Simulation summary

tetragonal MnF₂(100) with an orthorhombic Ag₂GeO₃(011) overlayer by r²SCAN+rVV10 with HSE06 band edges => barrier height for holes going from Ag₂GeO₃ to MnF₂ 0.708 eV, barrier height for electrons going from MnF₂ to Ag₂GeO₃ -2.87 eV
orthorhombic ScAlO₃(001) with a cubic SrF₂(110) overlayer, lattice match 2 by r²SCAN+rVV10 with HSE06 band edges => barrier height for holes going from SrF₂ to ScAlO₃ -3.09 eV, barrier height for electrons going from ScAlO₃ to SrF₂ -0.555 eV
tetragonal CdGeAs₂(101) with a tetragonal InGaAs₂(100) [zincblende (110)] overlayer, lattice match 2 by r²SCAN+rVV10 with HSE06 band edges => barrier height for holes going from InGaAs₂ to CdGeAs₂ -0.224 eV, barrier height for electrons going from CdGeAs₂ to InGaAs₂ -0.118 eV
cubic SrTiO₃(100) with a cubic RbF(100) overlayer by r²SCAN+rVV10 with HSE06 band edges => barrier height for holes going from RbF to SrTiO₃ -2.53 eV, barrier height for electrons going from SrTiO₃ to RbF 1.88 eV